Simulation summary

LaV2Si2C (space group P4/mmm) by PBEsol+DMFT => maximum long-time d-shell magnetic moment in the paramagnetic phase 0.356 μ_B, largest instantaneous d-shell moment m_inst 1.825 μ_B, quasiparticle mass renormalisation 1.363
Mg2Mn5STe6 (space group R3m) by PBEsol+DMFT (remark: not the ground state) => maximum long-time d-shell magnetic moment in the paramagnetic phase 4.853 μ_B, largest instantaneous d-shell moment m_inst 4.868 μ_B